{"formula": "Ti-site-substituted SrTiO₃ in the perovskite structure (1 Si per 8 f.u.)", "case": "SG R3̄, σ_ij = 0, pseudocubic a ≤ b ≤ c", "xc": "r2SCAN+rVV10", "remark": "this method missed its lab check; omits the quantum motion that keeps real SrTiO3 non-polar", "soft-mode frequency along the a axis [cm-1]": 74, "b-axis soft-mode frequency [cm-1]": 74, "frequency of the c-polarised soft phonon [cm-1]": 74, "fractional soft-mode contribution to ε_ion along a": 0.24, "fraction of the b-axis ionic permittivity due to the soft mode": 0.24, "relative contribution of the soft mode to the lattice dielectric constant along c": 0.24}
{"formula": "intermediate formed when HfI₄ undergoes gas-phase ligand exchange with AlH₃ to yield HfHI₃ and AlH₂I", "case": "singlet state, old and new bonds both present", "xc": "PW6B95-D3(BJ)//ωB97X-D3(BJ)", "remark": "not checked against measurements", "ΔH_298 with respect to the isolated reactants [kJ/mol]": -124.5}
{"formula": "monoclinic ordered Hf₀.₅Zr₀.₅O₂", "sg": "Pc, no. 7", "case": "substitutional Co on the Hf site (Co_Hf), total magnetic moment 5 μB for q = 0 and 4 μB for q = -1", "xc": "HISS", "remark": "the same atoms are lower as another defect; this method missed its lab check", "(0/-1) charge transition level above the VBM [eV]": 1.54, "(0/-1) charge transition level below the CBM [eV]": 4.96}
{"formula": "reaction TiCpCl2* → TiCl2* + (Cp)* on Si-terminated C49-TiSi2(021) (axes a < c < b)", "xc": "harmonic transition-state theory on r2SCAN+rVV10//rev-vdW-DF2", "remark": "the same calculation in rev-vdW-DF2 missed its lab check on barriers; a much lower path may exist; DFT didn't follow the whole path", "common logarithm of the rate constant of the back reaction in s⁻¹ per site, at 300 °C and unit coverages": 6.7}
{"formula": "process HF + Si(NH₂)(OSiH₃)₂(NHSiH₃) → SiH₃(NH₂) + SiF(NH₂)(OSiH₃)₂ in the aqueous phase", "case": "1 M undissociated species in pure water, implicit solvent only", "xc": "r2SCAN-D4/SMD//B3LYP-D4", "remark": "checked against only a few measurements; the continuum hydrates HF too weakly", "Gibbs free energy of reaction at 25 °C [kJ/mol]": -76.5}
{"formula": "freestanding anatase-phase (I41/amd) TiO₂ nanosheet with (112) faces and 6 cation layers", "case": "clean slab with optimized in-plane lattice vectors, areas as cleaved", "xc": "r2SCAN+rVV10", "remark": "not checked against measurements", "surface formation energy (mean of both faces) [J m-2]": 1.17, "magnitude of the vacuum-level offset between the two faces [eV]": 0.00}
{"formula": "α-phase Al₂O₃(0001) surface after hydroxylation, with an areal density of bridging OH of 15.3 nm⁻²", "case": "reaction O-H* + ZrCl4 → O-ZrCl3* + HCl (first ligand exchange), surface cell area 1.37 nm²", "xc": "r2SCAN+rVV10", "ZPE correction to the activation barrier, relative to the adsorbed state [eV]": -0.15, "ZPE correction to the transition state energy, referenced to the separated reactants [eV]": -0.12, "ΔZPE_ads before reaction [eV]": 0.03}
{"formula": "cubic Li₂PdGa", "sg": "F4̄3m, no. 216", "case": "monocrystalline, zero surface specularity, mean over crystallographic orientations", "xc": "r2SCAN + a Boltzmann size-effect model", "remark": "not checked against measurements; its bulk resistivity comes from a calculation that missed its lab check", "295 K resistivity of a square nanowire, 5 nm × 5 nm cross-section [μΩ-cm]": 24.5, "295 K resistivity of a square nanowire, 10 nm × 10 nm cross-section [μΩ-cm]": 16.5, "295 K resistivity of a square nanowire, 20 nm × 20 nm cross-section [μΩ-cm]": 12.4, "295 K resistivity of a square nanowire, 50 nm × 50 nm cross-section [μΩ-cm]": 10.0}
{"formula": "Cl–Ba pair (neutral atoms, isolated)", "case": "lowest-lying state found, rV(r)/(Z_1Z_2) in atomic units", "xc": "scalar-relativistic r2SCAN", "remark": "not checked against measurements", "Coulomb screening factor for atoms 1.2 Å apart": 0.00720, "Coulomb screening factor for atoms 1.3 Å apart": 0.00531, "Coulomb screening factor for atoms 1.4 Å apart": 0.00386, "Coulomb screening factor for atoms 1.5 Å apart": 0.00276, "Coulomb screening factor for atoms 1.6 Å apart": 0.00188, "Coulomb screening factor for atoms 1.8 Å apart": 0.000673}
{"formula": "bare W(110) slab", "case": "reaction [CH3S]* + HfCp(NMe2)3 → NMe2* + [CH3S]Hf(C5H5)(NMe2)2 (HfCp(NMe2)3 = (cyclopentadienyl)tris(dimethylamido)hafnium) at a full inhibitor layer of methanethiol (bound by MeSH → CH3S* + ½ H2; 8.1 per nm²), less one molecule per cell,, 1.48 nm² surface unit cell", "xc": "rev-vdW-DF2//r2SCAN+rVV10", "remark": "not checked against measurements; from a constrained structure, not a true saddle; its electronic state is in doubt; the reference layer relaxed to a lower form", "barrier height measured from the adsorbed state [eV]": 5.37}
{"formula": "amorphous Si3N4 with 4.3 NH2 and 4.3 NH per nm²", "case": "reaction N-[C4H8O]* + HfCp(NMe2)3 → N-Hf(C5H5)(NMe2)2* + [C4H8O]NMe2* (HfCp(NMe2)3 = (cyclopentadienyl)tris(dimethylamido)hafnium) at a full inhibitor layer of butanal (bound by butanal → C4H8O*; 0.9 per nm²), 1.16 nm² cell", "xc": "r2SCAN+rVV10", "remark": "not checked against measurements; a structure isn't fully relaxed; from a constrained structure, not a true saddle; its edge-sharing tetrahedra may be unusually reactive; one patch of a glass that a learned potential made; the slab has a lower form", "TS energy relative to separated reactants [eV]": 4.48, "barrier height measured from the adsorbed state [eV]": 5.66}
{"formula": "isolated slab with 8 metal-atom layers built from bulk P21/c HfO₂ in the (1̄01) orientation", "case": "4 H₂O adsorbed on each surface per 35 Å² cell", "xc": "r2SCAN+rVV10", "remark": "not checked against measurements; some molecules are loosely bound and turn easily; sensitive to the arrangement of H; the k-mesh can miss a band edge", "electron affinity measured from the bulk E_C to the mean of the two surface vacuum levels [eV]": 1.54}
{"formula": "cubic TiN", "sg": "Fm3̄m, no. 225", "case": "Ti-site Cr at the energy barrier top for 1/2[11̄0] shear on (110)", "xc": "DFT (r2SCAN)", "Bader charge of Cr at the site nearest the fault plane [e]": 1.32, "nearest-neighbour distance of Cr at the site closest to the fault plane [Å]": 1.988, "Q_Bader(Cr), far from the fault [e]": 1.56, "shortest interatomic distance to Cr at a site far from the fault [Å]": 2.088, "V_rel (far from the fault) [Å^3]": -1.0}
{"formula": "gaseous Cd(OH)2", "case": "name: dihydroxocadmium", "xc": "binary-encounter-Bethe (BEB) theory on Hartree-Fock orbitals with an ωB97M-V threshold", "remark": "not checked against measurements", "electron-impact total ionization cross section (TICS) at 100 eV [Å²]": 7.99, "electron-impact total ionization cross section (TICS) at 200 eV [Å²]": 6.99, "electron-impact total ionization cross section (TICS) at 500 eV [Å²]": 4.48, "electron-impact total ionization cross section (TICS) at 1000 eV [Å²]": 2.82}
{"formula": "melt-quenched amorphous InGaZnO₄ (quench rate 270 K/ps)", "case": "O atom (bonded to 1 In, 2 Ga and 1 Zn; to 1 In and 2 Ga without the defect; 3.03 Å from the defect) at an O vacancy (charge 0; the missing O was bonded to 1 In and 2 Ga; nearest metals Ga at 1.4 Å, Ga at 1.5 Å, In at 2.3 Å, In at 3.3 Å and In at 3.7 Å)", "xc": "LAK on r2SCAN geometries", "remark": "such values missed their lab check; a learned potential made the glass; includes a lasting rearrangement of the glass", "nuclear quadrupole coupling constant C_Q of ¹⁷O [MHz]": 2.98}
{"formula": "gas-phase reaction ReCp(CO)2(SMe2) → ReCp(CO)2 + Me2S", "xc": "ωB97M-V//PBE0-D3(BJ)", "remark": "not checked against measurements", "enthalpy of bond dissociation at 298 K [kJ/mol]": 200.7, "ΔG (298 K, 1 bar) [kJ/mol]": 149, "ΔG (500 K, 1 bar) [kJ/mol]": 112, "ΔG (700 K, 1 bar) [kJ/mol]": 76}